DFT results

Within CCSD(T)//ωB97X-D3(BJ), the reaction SnH(OH)2(g) + e⁻ → Sn(OH)2⁺(g) + H(g) + 2e⁻ (remark: not checked against measurements) is found to have a thermochemical threshold energy at 0 K of 10.43 eV. Within r2SCAN+rVV10, one Al atom on suspended single-layer 1H-MoS2 with one O substituting for S on the upper side (adsorption from the upper side, relaxed) (remark: the spin state depends on the k-mesh) is found to have a Hirshfeld moment of Al of 0.00 μB and a net spin moment of 1 μB. Within HSE06-D3(BJ)//r2SCAN+rVV10, the reaction [C2H3O2]* + MoF6 → F* + [C2H3O2]MoF5 at a full inhibitor layer of acetic acid (bound by AcOH + NH2* → C2H3O2* + NH3; 4.3 per nm²), less one molecule per cell, on amorphous Si3N4 surface with 4.3 NH2 nm⁻² and 4.3 NH nm⁻² (1.16 nm² surface unit cell) (remark: not checked against measurements; its edge-sharing tetrahedra may be unusually reactive; one patch of a glass that a learned potential made; the by-product is still bonded; the slab has a lower form) is found to have a reaction energy (from the separated reactants to an intermediate that still holds the by-product) of 0.29 eV. An aluminum–magnesium defect pair (Al_Si–Mg_Si) in alpha-quartz silicon(IV) oxide (charge -1, C1 symmetry, atom: the defect's Al, with 4 O as neighbours) was studied in r2SCAN, where its single-atom (Einstein) wavenumber (stiffest axis, with all other atoms held) equals 657 cm-1, its single-atom (Einstein) wavenumber (middle axis, with all other atoms held) equals 545 cm-1 and its single-atom (Einstein) wavenumber (softest axis, with all other atoms held) equals 420 cm-1. Within r2SCAN, Al2O3 (aluminum(III) oxide) (No. 167) (corundum phase, under uniaxial tensile stress in the [2-1-10] direction) (remark: past the first instability in r2SCAN) is found to have a volume change (at 15% tensile strain) of 9.9 %, a volume change (at 17.5% tensile strain) of 12.0 % and a volume change (at 20% tensile strain) of 14.2 %. nitrogen at the Σ7 (321)[-111] symmetric tilt grain boundary in body-centered cubic molybdenum (most stable site, solute coverage of 1 atom per 0.93 nm²) was studied in r2SCAN, where its shortest N-Mo distance from the solute equals 2.04 Å, its Bader charge of the N solute equals -1.56 e and its Voronoi volume of the N solute equals 9.3 Å³. the solute CH3N5 in liquid H2O (singlet, protonated at ring N; ligand, in any protonation state: 5-aminotetrazolate) was studied in B3LYP-D4/C-PCM with no outer waters, where its N-H bond length of the most positive H equals 1.020 Å and its zero-point energy equals 166.1 kJ/mol. Within rev-vdW-DF2, solid Ga(C4H10NO)(Me)2 (C4H10NO has SMILES CNCCC[O-]) (molecular crystal, space group P21, 2 formula units per primitive cell) is found to have a shortest intermolecular Ga-C contact of 4.21 Å. Cleavage along the (211) plane of Ir (iridium) (No. 225) (split where the atomic layer spacing is 0.78 Å) was studied in r2SCAN (remark: not checked against measurements), where its relaxed work of separation (both faces together, in the 1×1 cell) equals 6.00 J/m², its rigid work of separation (both faces together, unrelaxed) equals 6.34 J/m², its peak traction (in rigid separation) equals 41.2 GPa, its opening at the peak traction equals 0.45 Å and its rigid work of separation per broken bond equals 0.72 eV. Within HSE06, substitutional N on the O site near the amorphous Al2O3/bixbyite In2O3(001) interface (7.2 Å inside the bixbyite In2O3 layer, measured from interface 1) (remark: one site in one model; a metastable level; this method missed its lab check) is found to have a transition level above valence band of bixbyite In2O3 (+2/+1) of 1.72 eV and a transition level above valence band of bixbyite In2O3 (+1/0) of 1.45 eV. the elementary step SiH2Cl* → SiH2* + Cl* on the Si-terminated (011) surface of MnP-type RhSi (axes b < a < c) was studied in optB88-vdW//rev-vdW-DF2 (remark: the same calculation in rev-vdW-DF2 missed its lab check), where its activation barrier from the adsorbed reactant equals 0.07 eV. Within ωB97M-V/SMD//B3LYP-D4 with no outer waters, the aqueous equilibrium [SiO(OH)3]⁻ + C4H6O5 ⇌ [Si(C4H4O5)(OH)3]⁻ + H2O (ligand, in any protonation state: L-malate) (remark: not checked against measurements, and ωB97M-V/SMD's mean absolute error on binding constants is 8.1 log units) is found to have a log10 of the equilibrium constant at 25 °C of 9.8 and a standard Gibbs energy of reaction at 25 °C of -55.8 kJ/mol. Within DD-PBE0, substitutional N at the O site in amorphous Ga2O3 (relative to half a molecule each of N2 and O2, electron chemical potential at the CBM, O site originally bonded to Ga at 1.86, 1.90 and 1.92 Å) (remark: a learned potential made the glass; not checked against measurements, and a related check on crystals missed; a single hole may be bound too weakly; one site in one model) is found to have a formation energy (charge 0) of 4.93 eV. Within LAK on r2SCAN geometries, an O atom (bonded to 1 In and 2 Zn; 3.45 Å from the defect) at an O vacancy holding one H (charge +1; as H on metal; the missing O was bonded to 1 In and 2 Zn; nearest metals In at 1.8 Å, Zn at 2.1 Å, Zn at 2.7 Å, In at 3.6 Å and In at 3.6 Å) in amorphous In-Zn-O with In:Zn = 5:1 (remark: such values missed their lab check; a learned potential made the glass) is found to have a quadrupole coupling C_Q of ¹⁷O of 4.96 MHz. Within HSE06, wurtzite ZnO containing 8.33 at.% manganese relative to total cations (unstressed, disorder represented by a single Zn44Mn4O48 quasirandom cell) (remark: the same calculation in r2SCAN+rVV10 missed its lab check) is found to have an optical permittivity perpendicular to c of 3.75 and an optical permittivity along c of 3.81. Within ωB97X-D3(BJ), gaseous GaMe(NEt2)⁺ (singlet, cation of: (diethylamido)(methyl)gallium) is found to have a Ga-C distance (center to ligand) of 1.905 Å, a Ga-N distance of 1.760 Å and a C-Ga-N angle of 180 degrees.